| Formula | Space group | Functional | Result |
|---|---|---|---|
| rhombohedral LaZnGeBr | R$\bar{3}$m | r2SCAN+rVV10 | mean Bader charge on lanthanum atoms 1.66 e; mean Bader charge on zinc atoms 0.22 e; mean Bader charge on germanium atoms -1.15 e; mean Bader charge on bromine atoms -0.73 e |
| monoclinic Cu$_{2}$AlSe$_{2}$S | Cc | r2SCAN | bulk resistivity times mean free path along the axis where the product is largest 37.4 ×10⁻¹⁶ Ω m² |